At the PBE level, tetragonal LuIr8 in I4/mmm shows a bulk modulus of 272 GPa. At the r2SCAN level, Hf3Co2PdSn3 in P-62m shows a bulk modulus of 145 GPa. According to PBE, tetragonal Ti2Nb7V in P4mm has a bulk modulus of 152 GPa. At the r2SCAN level, trigonal ordered Cs0.5Na0.5H in P3121 shows a bulk modulus of 12 GPa. According to r2SCAN, monoclinic NaCrGe2O6 in C2/c has a bulk modulus of 99 GPa. According to r2SCAN+rVV10, hexagonal CsTaO2Br2 in P-62m has a bulk modulus of 30 GPa. According to r2SCAN, hexagonal MgMoN2 in P63/mmc has a bulk modulus of 256 GPa. At the r2SCAN level, orthorhombic MnCrOs2O5F3 in Pmn21 shows a bulk modulus of 176 GPa. As measured, HfB2 (P6/mmm) has a bulk modulus of 222 GPa. At the r2SCAN level, AlB2-type hafnium diboride shows a bulk modulus of 257 GPa. At the r2SCAN level, W3OsB2 in Fmm2 shows a bulk modulus of 362 GPa. At the r2SCAN+rVV10 level, tetragonal TlAgS in P4/nmm shows a bulk modulus of 40 GPa. According to r2SCAN, cubic IrSn2 in Fm-3m has a bulk modulus of 129 GPa.